Computed values

Q: What does r²SCAN+rVV10 give for the etch step (*O)SiF3 + HCOOH(g) → *OH + SiF3(OCHO)(g) (HCOOH breaking the last Si-O back bond; once the site has reacted with 2 HF) on amorphous SiO2 with a surface OH density of 4.1 nm⁻² (Si site with initial Si-F bond lengths of 1.56, 1.57 and 1.57 Å and Si-O of 1.60 Å, cleavage of the 1.60 Å bond, 1.45 nm² surface cell) (remark: this method missed its lab check on barriers; a higher saddle may lie on the way; one patch of a glass that a learned potential made; one site of one small amorphous model; the saddle covers only a later part of the step; the saddle covers only part of the step; the surface is metastable, as it has a lower form)?
A: The activation energy of the reverse reaction starting from the adsorbed products is 0.11 eV.

Task: estimate the rev-vdW-DF2//r²SCAN+rVV10 result for the reaction N-H* + MoF6 → N-MoF5* + HF (first ligand exchange) on β-Si3N4(0001) with mixed NH2 (6.0 per nm²) and NH (6.0 per nm²) termination (1.50 nm² supercell) (remark: r2SCAN+rVV10 missed its lab check on barriers; a lower path may exist; other bonds change too).
Answer: reverse reaction barrier relative to the adsorbed product state 0.99 eV

Q: What does RPBE give for an O vacancy near an interface of the HfO2/SiO2/Si(001) stack (1.1 Å into the amorphous HfO2 from interface 2, the first interface of SiO2 with HfO2, total charge 0, reaction: the O vacancy + H2 → 2 H on its cations) (remark: one path at one site in one model; the H2 is bound to the site; a doubtful saddle; no saddle lies above both ends; not checked against measurements)?
A: The activation energy of the reverse reaction is 2.31 eV.

Task: estimate the RPBE result for regular Si-Si bond near the SiO2/Si(001) interface (0.2 Å into the amorphous SiO2 from interface 2, total charge 0, reaction: Si-Si + HCl → Si-Cl + H-Si) (remark: one path at one site in one model; an end point may not be fully relaxed; more than one step, with one saddle converged; the path dips below its end; not checked against measurements).
Answer: activation energy of the reverse reaction 0.75 eV

Q: What does HSE06-D3(BJ)//r²SCAN+rVV10 with a CCSD(T) cluster correction give for the etch step (*Si)SiF3 → *SiF + SiF2(g) (SiF2 leaving; once the site has reacted with 2 F2) on F/Si(110) at a coverage of one F on every top-layer Si atom (cell area 1.25 nm²) (remark: r2SCAN+rVV10 missed its lab check on barriers; may include the relief of strain in an etched pit)?
A: The activation energy of the reverse reaction starting from the adsorbed products is 0.86 eV.

Q: What does HSE06 give for Si• with Ge, O and Si back bonds near the interface of HfO2/SiO2 on Si0.75Ge0.25(001) coherently strained to Si (0.6 Å into the Si0.75Ge0.25 from interface 1, the upper (001) face of Si0.75Ge0.25 against SiO2, total charge 0, reaction: Si• + H2S → Si-SH + H) (remark: one path at one site in one model; the released atom ends up bonded, not free; an end point may not be fully relaxed; more than one step, with one saddle converged; the path dips below its end; not checked against measurements)?
A: The activation energy of the reverse reaction is 0.33 eV.

Task: estimate the r²SCAN+rVV10 result for the etch step (*Ge)2GeBr2 + HBr(g) → (*Ge)GeBr3 + *GeH (HBr breaking the Ge-Ge back bond; once the site has reacted with 1 Br2) on Ge(111):Br with one Br per top Ge (1.25 nm² supercell) (remark: this method missed its lab check on barriers; a barrierless path may exist; a higher saddle may lie on the way; an adsorbed atom starts beneath the surface; includes the strain of a crowded layer; other bonds change too; the saddle covers only a later part of the step; the saddle covers only part of the step).
Answer: Ea,rev 0.71 eV

Task: estimate the r2SCAN result for V_O defect in the interface region of a-HfO2 on a-In3GaZn2O8 (6.4 Å into the amorphous In3GaZn2O8 from interface 1, total charge +2, reaction: H in the O vacancy + H on a nearby anion → the vacancy + H2) (remark: one path at one site in one model; an end point may not be fully relaxed; not checked against measurements).
Answer: activation energy of the reverse reaction 0.74 eV

Q: What does HISS give for a dangling bond on an N atom bonded to three Ga, near Si3N4/polar-GaN interfaces (0.8 Å into the GaN from interface 2, the N face, (000-1), of GaN against Si3N4, total charge +1, reaction: N-H + H on an anion → bare N + H2) (remark: one path at one site in one model; the end was held apart, and is no minimum; a doubtful saddle; no saddle lies above both ends; a lower spin state wasn't relaxed; not checked against measurements)?
A: The activation energy of the reverse reaction is 0.00 eV.

Q: What does r2SCAN give for the •Ga≡N3 defect near the interface of SiO2 on polar-face Al0.25Ga0.75N (0.6 Å into the Al0.25Ga0.75N from interface 1, the metal face, (0001), of Al0.25Ga0.75N against SiO2, total charge 0, reaction: Ga• + HF → Ga-F + H) (remark: one path at one site in one model; the released atom ends up bonded, not free; an end point may not be fully relaxed; a doubtful saddle; no saddle lies above both ends; more than one step, with one saddle converged; the path dips below its end; not checked against measurements)?
A: The activation energy of the reverse reaction is 1.08 eV.

Task: estimate the r2SCAN result for regular network Si-O bond near the interface of a-InGaZnO4 with an a-SiO2 overlayer (0.1 Å into the amorphous InGaZnO4 from interface 2, total charge 0, reaction: Si-O + H2 → Si-H + H-O) (remark: one path at one site in one model; an end point may not be fully relaxed; more than one step, with one saddle converged; the path dips below its end; the products have a lower arrangement; not checked against measurements).
Answer: activation energy of the reverse reaction 0.52 eV

Task: estimate the r2SCAN result for an O vacancy near the interface of amorphous Al2O3 on amorphous In3GaZn2O8 (1.4 Å into the amorphous Al2O3 from interface 2, total charge +2, reaction: H in the O vacancy + H on a nearby anion → the vacancy + H2) (remark: one path at one site in one model; the products have a lower arrangement; not checked against measurements).
Answer: activation energy of the reverse reaction 0.44 eV